A film with its surfaces parallel to the (100) planes of RhNi3 (t_film ≈ 8 Å, surface ∥ parent {0001}_hex) was studied in r2SCAN meta-GGA, where its DOS within ~0.2 eV of E_F equals 1.220 states/eV per atom, its spin polarization around the Fermi energy equals -75.46 % and its maximum site-projected spin moment equals 0.996 Bohr magnetons.
Within GGA-PBEsol, the (010) surface of La3PAs2 (Immm) (12.1 Å film) is found to have a DOS within ~0.2 eV of E_F of 0.053 states/eV per atom.